First-principles data

Zn12SnSi5O24 (space group P1) / an optimally tuned hybrid with spin-orbit coupling / calculated Eg: 5.63 eV
Ag40PbSi7O32 (space group Cm) / r2SCANh / magnetization M: 0.00 μB/atom
Li15Pb4 (space group I-43d) / r²SCAN / magnetization M: 0.00 μB/atom
LiGeSbSe3 (space group P3m1) / r2SCAN+rVV10 / density: 5.32 g/cm³ / energy relative to the most stable decomposition products: 47 meV per atom / cohesive energy Ec: 3.29 eV per atom
SnHPO3 (space group P21/c) / r2SCAN+rVV10 / bulk modulus K: 22 GPa
Cd5TeSe4 (space group R3m) / r²SCAN / hydrogenic donor ionization energy ED: 11.4 meV / aB* of a hydrogen-like donor: 60.1 Å / static dielectric constant for point-charge screening: 10.5
NaTa4O8 (space group Cm), neutral oxygen vacancy (V_O) / r²SCAN / vacancy-induced Δμ_tot: 0.00 Bohr magnetons
powellite (CaMoO4) / r2SCANh / heat of formation: -2.73 eV per atom [lab value: formation enthalpy -369.5 kcal/mol (298 K)]
La3CuSn2 (space group Pnma), (101) surface plane / r2SCAN+rVV10 / γ_surf: 0.92 J/m2
YMnAl (space group Imma) / r2SCAN+rVV10 / heat of formation: -0.38 eV per atom
terbium iron garnet (Tb3Fe5O12) / a search for hops corrected in HSE06 (with a learned potential, which alone relaxed some or all structures) / HSE06 3D percolation barrier for interstitial H migration: 0.508 eV
hexagonal MoP, (10-10) surface plane / r2SCAN+rVV10 / γ_surf: 2.60 J/m2
Li2ZrI6 (space group P-31m) / r2SCAN+rVV10 / area-averaged γ of the equilibrium crystal shape (ECS): 0.16 J/m2 / fractional area of the dominant set of symmetry-equivalent faces on the Wulff polyhedron: 31 % / particle flatness (Wulff model): 1.71 / elongation of the Wulff shape: 1 / Wulff crystal sphericity: 0.89 / formation energy at a particle size of 5 nm: -1.170 eV per atom
TiGeSi (space group Cmcm), (151) surface plane / r²SCAN / γ_surf: 1.40 J/m2
chalcopyrite MgSnP2 / derived from HSE06, and from the study of doping limits (r2SCAN, against HSE06's band edges) / width of the Fermi-level window between the doping limits: 1.28 eV
Rb2AgIn7 (space group P-4m2), (104) surface / r²SCAN / γ_surf: 0.46 J/m2
CuMgVO4 (space group Cmcm) / r²SCAN / density: 4.39 g/cm³ / energy relative to the most stable decomposition products: 19 meV per atom / cohesive energy Ec: 5.37 eV per atom
Ag8GeAs7Se16 (space group P-1) / r2SCANh / density: 6.39 g/cm³ / energy relative to the most stable decomposition products: 101 meV per atom
tephroite (Mn2SiO4) / r2SCAN+U / density: 4.12 g/cm³ / energy relative to the most stable decomposition products: -30 meV per atom [lab value: density 4.11 g/cm³ (orthorhombic, 298 K)]
coesite (SiO2), carbon interstitial defect (C_i) / the study of a defect (r2SCAN, against HSE06's band edges) / E_form (mid-gap Fermi level, growth conditions favoring the defect): 5.49 eV / ΔEf of the interstitial (EF at mid-gap, μ of the pure element): 5.49 eV
MnPt7 (space group Fm-3m) / r2SCAN+rVV10 / bulk modulus K: 261 GPa
SrZrN2 (space group R-3m) / r²SCAN / shear modulus μ: 117 GPa / Young's modulus: 283 GPa
SrMo2O4(AsO4)2 (space group P21/c) / r²SCAN / bulk modulus K: 60 GPa
ScZr2Te4 (space group C2/m) / r2SCAN+rVV10 / shear modulus μ: 35 GPa / Young's modulus: 89 GPa